1. V3O4 (space group I4/mmm): r2SCAN (remark: the magnetic order is undecided) magnetic moment 0.0 μ_B/atom
2. BiPaO4 (space group I41/amd): HSE06 magnetic moment 0.0 μ_B/atom
3. Ta2Mn3Si (space group P63/mmc): r2SCAN magnetic moment 0.0 μ_B/atom
4. Ba2Zn3Se5 (space group Cm): r2SCAN magnetic moment 0.0 μ_B/atom
5. SiSeF8 (space group I-4): r2SCAN+rVV10 magnetic moment 0.0 μ_B/atom
6. Al2RuO5 (space group Pnnm): r2SCAN (remark: the magnetic order is undecided) magnetic moment 0.1 μ_B/atom
7. SrSc2IrO6 (space group P21): r2SCAN magnetic moment 0.0 μ_B/atom
8. rutile-type cobalt fluoride: HSE06 magnetic moment 0.0 μ_B/atom